First-principles data

Li₃PH₂ (P4mm, No. 99) was studied in r²SCAN+rVV10, where its pressure derivative of the average refractive index (dn/dP) equals 22.82 10⁻³ per GPa, its highest photoelastic stress coefficient equals 22.7 per TPa, its maximum M_2 (longitudinal acoustic mode) equals 40.3 10⁻¹⁵ s³/kg and its maximum Brillouin figure of merit n⁷p²/(ρv) equals 1989 10⁻⁹ m² s/kg.
Within r²SCAN+rVV10, CsCl-type TlBr is found to have a pressure derivative of the average refractive index (dn/dP) of 44.25 10⁻³ per GPa, a highest photoelastic stress coefficient of 83.78 per TPa and a maximum M_2 (longitudinal acoustic mode) of 234 10⁻¹⁵ s³/kg.
Within r²SCAN+rVV10, RbSbP₂S₆ (P2₁, No. 4) is found to have a pressure derivative of the average refractive index (dn/dP) of 87.96 10⁻³ per GPa, a highest photoelastic stress coefficient of 80.81 per TPa, a maximum M_2 (longitudinal acoustic mode) of 307.73 10⁻¹⁵ s³/kg and a maximum Brillouin figure of merit n⁷p²/(ρv) of 2596 10⁻⁹ m² s/kg.
Rb₂GeTeSe₂ (C2/m, No. 12) was studied in r²SCAN+rVV10, where its pressure derivative of the average refractive index (dn/dP) equals 72.54 10⁻³ per GPa, its highest photoelastic stress coefficient equals 151.6 per TPa, its maximum M_2 (longitudinal acoustic mode) equals 488.96 10⁻¹⁵ s³/kg and its maximum Brillouin figure of merit n⁷p²/(ρv) equals 1522.7 10⁻⁹ m² s/kg.
Within r2SCAN, Tl3(BH4)Br2 (P3m1) is found to have a pressure derivative of the average refractive index (dn/dP) of 54.06 10⁻³ per GPa, a highest photoelastic stress coefficient of 131.17 per TPa, a maximum M_2 (longitudinal acoustic mode) of 201.26 10⁻¹⁵ s³/kg and a maximum Brillouin figure of merit n⁷p²/(ρv) of 1844.9 10⁻⁹ m² s/kg.
Within r²SCAN+rVV10, Cs2RuONI5 (Pnma) is found to have a pressure derivative of the average refractive index (dn/dP) of 100.33 10⁻³ per GPa, a highest photoelastic stress coefficient of 44.4 per TPa, a maximum M_2 (longitudinal acoustic mode) of 262.71 10⁻¹⁵ s³/kg and a maximum Brillouin figure of merit n⁷p²/(ρv) of 1409.6 10⁻⁹ m² s/kg.
Cs₂CaI₄ (I4/mmm, No. 139) was studied in r²SCAN+rVV10, where its pressure derivative of the average refractive index (dn/dP) equals 41.83 10⁻³ per GPa, its maximum M_2 (longitudinal acoustic mode) equals 45.2 10⁻¹⁵ s³/kg and its maximum Brillouin figure of merit n⁷p²/(ρv) equals 428.2 10⁻⁹ m² s/kg.
Within r2SCAN, TiNF (P2₁/c, No. 14) is found to have a pressure derivative of the average refractive index (dn/dP) of 0.02 10⁻³ per GPa, a highest photoelastic stress coefficient of 26.76 per TPa, a maximum M_2 (longitudinal acoustic mode) of 12.41 10⁻¹⁵ s³/kg and a maximum Brillouin figure of merit n⁷p²/(ρv) of 2930 10⁻⁹ m² s/kg.
NaBiF6 (R-3) was studied in r2SCAN, where its pressure derivative of the average refractive index (dn/dP) equals 41.12 10⁻³ per GPa, its highest photoelastic stress coefficient equals 12.13 per TPa and its maximum M_2 (longitudinal acoustic mode) equals 30 10⁻¹⁵ s³/kg.
Within r²SCAN+rVV10, Sr₄Ge₄SeS₇ (P2₁, No. 4) is found to have a pressure derivative of the average refractive index (dn/dP) of 43.56 10⁻³ per GPa, a highest photoelastic stress coefficient of 44.18 per TPa, a maximum M_2 (longitudinal acoustic mode) of 170.88 10⁻¹⁵ s³/kg and a maximum Brillouin figure of merit n⁷p²/(ρv) of 8678 10⁻⁹ m² s/kg.
Within r²SCAN+rVV10, rhombohedral CsGeCl3 (R3m) is found to have a pressure derivative of the average refractive index (dn/dP) of 138.62 10⁻³ per GPa, a highest photoelastic stress coefficient of 70 per TPa, a maximum M_2 (longitudinal acoustic mode) of 391.83 10⁻¹⁵ s³/kg and a maximum Brillouin figure of merit n⁷p²/(ρv) of 6002.3 10⁻⁹ m² s/kg.
Within r²SCAN+rVV10, Na2HgS2 (P21/c) is found to have a pressure derivative of the average refractive index (dn/dP) of 26.89 10⁻³ per GPa, a highest photoelastic stress coefficient of 47.79 per TPa, a maximum M_2 (longitudinal acoustic mode) of 41.36 10⁻¹⁵ s³/kg and a maximum Brillouin figure of merit n⁷p²/(ρv) of 889 10⁻⁹ m² s/kg.
Within r²SCAN+rVV10, TeCl₄ (Fdd2, No. 43) is found to have a pressure derivative of the average refractive index (dn/dP) of 106.11 10⁻³ per GPa, a highest photoelastic stress coefficient of 56.97 per TPa, a maximum M_2 (longitudinal acoustic mode) of 245.2 10⁻¹⁵ s³/kg and a maximum Brillouin figure of merit n⁷p²/(ρv) of 2226.1 10⁻⁹ m² s/kg.
orthorhombic InS was studied in r²SCAN+rVV10, where its pressure derivative of the average refractive index (dn/dP) equals 88.97 10⁻³ per GPa, its highest photoelastic stress coefficient equals 41.13 per TPa, its maximum M_2 (longitudinal acoustic mode) equals 399.77 10⁻¹⁵ s³/kg and its maximum Brillouin figure of merit n⁷p²/(ρv) equals 5102 10⁻⁹ m² s/kg.
Cs2HgO2 (I4/mmm) was studied in r²SCAN+rVV10, where its pressure derivative of the average refractive index (dn/dP) equals 21.04 10⁻³ per GPa, its highest photoelastic stress coefficient equals 27.56 per TPa, its maximum M_2 (longitudinal acoustic mode) equals 31.44 10⁻¹⁵ s³/kg and its maximum Brillouin figure of merit n⁷p²/(ρv) equals 284 10⁻⁹ m² s/kg.
Within r²SCAN+rVV10, RbLiSe (P4/nmm) is found to have a pressure derivative of the average refractive index (dn/dP) of 10.30 10⁻³ per GPa, a highest photoelastic stress coefficient of 15.7 per TPa, a maximum M_2 (longitudinal acoustic mode) of 6.67 10⁻¹⁵ s³/kg and a maximum Brillouin figure of merit n⁷p²/(ρv) of 175.9 10⁻⁹ m² s/kg.
TlSrPOS₃ (Pnma, No. 62) was studied in r2SCAN, where its pressure derivative of the average refractive index (dn/dP) equals 45.34 10⁻³ per GPa, its highest photoelastic stress coefficient equals 36.05 per TPa, its maximum M_2 (longitudinal acoustic mode) equals 108.64 10⁻¹⁵ s³/kg and its maximum Brillouin figure of merit n⁷p²/(ρv) equals 1587.2 10⁻⁹ m² s/kg.
Within r²SCAN+rVV10, Hg3Te2Cl2 (I213) is found to have a pressure derivative of the average refractive index (dn/dP) of 84.32 10⁻³ per GPa, a highest photoelastic stress coefficient of 156.8 per TPa, a maximum M_2 (longitudinal acoustic mode) of 722.4 10⁻¹⁵ s³/kg and a maximum Brillouin figure of merit n⁷p²/(ρv) of 4982 10⁻⁹ m² s/kg.
Cs₂Sn₂BrCl₅ (Pc, No. 7) was studied in r²SCAN+rVV10, where its pressure derivative of the average refractive index (dn/dP) equals 88.66 10⁻³ per GPa, its highest photoelastic stress coefficient equals 95.5 per TPa, its maximum M_2 (longitudinal acoustic mode) equals 379.55 10⁻¹⁵ s³/kg and its maximum Brillouin figure of merit n⁷p²/(ρv) equals 1805.3 10⁻⁹ m² s/kg.
NaInSe₂ (I4̄2d, No. 122) was studied in r²SCAN+rVV10, where its pressure derivative of the average refractive index (dn/dP) equals 38.34 10⁻³ per GPa, its maximum M_2 (longitudinal acoustic mode) equals 40.12 10⁻¹⁵ s³/kg and its maximum Brillouin figure of merit n⁷p²/(ρv) equals 438.1 10⁻⁹ m² s/kg.
SrGeS₂ (P2₁, No. 4) was studied in r2SCAN, where its pressure derivative of the average refractive index (dn/dP) equals 40.08 10⁻³ per GPa, its highest photoelastic stress coefficient equals 34.66 per TPa, its maximum M_2 (longitudinal acoustic mode) equals 113.74 10⁻¹⁵ s³/kg and its maximum Brillouin figure of merit n⁷p²/(ρv) equals 5538.4 10⁻⁹ m² s/kg.
Cs₃ZnI₅ (I4/mcm, No. 140) was studied in r²SCAN+rVV10, where its pressure derivative of the average refractive index (dn/dP) equals 59.59 10⁻³ per GPa, its highest photoelastic stress coefficient equals 11.6 per TPa, its maximum M_2 (longitudinal acoustic mode) equals 67.04 10⁻¹⁵ s³/kg and its maximum Brillouin figure of merit n⁷p²/(ρv) equals 395 10⁻⁹ m² s/kg.
Within r²SCAN+rVV10, KNaNb₂O₆ (R3, No. 146) is found to have a pressure derivative of the average refractive index (dn/dP) of 9.05 10⁻³ per GPa, a maximum M_2 (longitudinal acoustic mode) of 25.47 10⁻¹⁵ s³/kg and a maximum Brillouin figure of merit n⁷p²/(ρv) of 1387.8 10⁻⁹ m² s/kg.
Ca₃N₂ (Pbcn, No. 60) was studied in r2SCAN, where its pressure derivative of the average refractive index (dn/dP) equals -4.37 10⁻³ per GPa, its highest photoelastic stress coefficient equals 9.78 per TPa, its maximum M_2 (longitudinal acoustic mode) equals 1.76 10⁻¹⁵ s³/kg and its maximum Brillouin figure of merit n⁷p²/(ρv) equals 207.7 10⁻⁹ m² s/kg.